First-principles data

According to r2SCAN+DMFT at 600 K with a fixed double counting, paramagnetic, with an assumed rate for phonons, Fe3 Nb1 Ni12 (Im-3m, cubic) (double counting: fixed, bands: r2scan, kelvin: 600) (remark: sensitive to the assumed scattering) has a paramagnet's Seebeck coefficient at 600 K by DMFT of 25 μV/K.
At the r2SCAN+DMFT at 600 K with a fixed double counting, paramagnetic, with an assumed rate for phonons level, MnPtAl (P63/mmc) shows a paramagnet's Seebeck coefficient at 600 K by DMFT of 18 μV/K.